Calculations on silver(I) cyanide (space group R3m) with rVV10 yield a calculated direct gap Eg,dir of 3.366 eV. Calculations on Pt7Ni2 (space group P-31m) (+2.4% biaxial strain in the (11-20) plane, other dimensions held) with HSE06 yield a magnetic moment per atom of 0.58 μB per atom.